Simulation summary

- reaction Al(CH3)(Cp)* → Al(Cp)* + CH3* on Al/Rh-terminated RhAl(110): RPBE//rev-vdW-DF2 barrier height from the adsorbed reactant to the transition state 0.77 eV
- reaction Ru(cod)(CO)3* → Ru(CO)3* + cod* on Ru(0001), cod: 1,5-cyclooctadiene: optB88-vdW//rev-vdW-DF2 (remark: the same calculation in rev-vdW-DF2 missed its lab check; a ligand is bound by another atom than usual) barrier height from the adsorbed reactant to the transition state 2.22 eV
- a free-standing (011) film of 10 cation layers cut from polar orthorhombic (Pca21) HfO2, polar axis c, bare: LDA on r2SCAN+rVV10 geometries (remark: not checked against measurements; includes the effect of the field from its faces' net charge; it may have no barrier to the lower form; only metastable) slab energy in excess of the bulk crystal divided by the total area of both surfaces 2.087 J/m², relative energy with the bulk monoclinic (P21/c) phase set to zero 532.3 meV per cation
- the reaction Ta(CH3NCH2)(N(CH3)2)* → Ta(N(CH3)2)* + CH3NCH2* on Al-terminated Al3Ta(110): rev-vdW-DF2 (remark: a much lower path may exist) r(Ta···C) of the scissile bond in the transition structure 3.38 Å, abs(ν_imag) at the TS, rigid slab 75 cm-1, transition-state net Bader charge of the adsorbate -1.87 e, ΔZPE‡ (forward) -0.07 eV
- dehydrated amorphous SiO₂ with strained, exposed Si sites and 1.4 free OH/nm², C atom (bonded to 4 C) of intact adsorbed tBuCOOH, coverage = 0.69/nm2: HSE06 ΔSCF on r2SCAN+rVV10 geometries (remark: not checked against measurements; one small patch, and a learned potential made the glass; the surface is metastable, as it has a lower form; at best metastable, as a reacted form is lower) core-level C 1s binding-energy shift (relative to C bonded to 4 C in gaseous tBuCOOH) 0.77 eV
- gas-phase reaction e + RuHCl₃ → RuHCl₂ + Cl⁺ + 2e: B2GP-PLYP-D3(BJ)//ωB97X-D3(BJ) (remark: not checked against measurements; a ground state's spin is unsure) 0 K thermochemical limit for the reaction 15.50 eV
- Rh(110) with subsurface interstitial O, areal oxygen concentration 1.6 nm⁻², lowest-energy configuration with the atom in the first 2.15 Å below the surface: BEEF-vdW on rescaled rev-vdW-DF2 geometries (remark: the same calculation in rev-vdW-DF2 missed its lab check on pure metals) E_abs (O reference: H₂O(g) − H₂(g), exothermic if < 0) 3.31 eV, energy relative to adsorbed O 3.00 eV
- a-HfSiO₄, reaction Hf-O + H2O → Hf-OH + H-O of one molecule with one Hf-O bond, at one 2.01 Å bond picked for a low transition state, with the attacked Hf bonded to 6 O, and the leaving O to 1 Si and 1 Hf at an angle of 103° to the bond, in the product: r2SCAN+rVV10 (remark: a learned potential made the glass; other bonds change too; the attacked bond doesn't fully break) Hf(attacked)–O(leaving) distance 2.34 Å, interatomic distance from the attacked Hf center to the O of the reacting molecule 2.19 Å, d(O_molecule–H_transferred) 3.07 Å, distance d(O–H) between the leaving and transferred atoms 0.97 Å